Calculated properties

We ran r2SCAN-L on AlGa2Pd4Ca (R-3m) (remark: doubtful) and found that its density of states within about 0.4 eV of the Fermi energy is 0.361 states/eV per atom.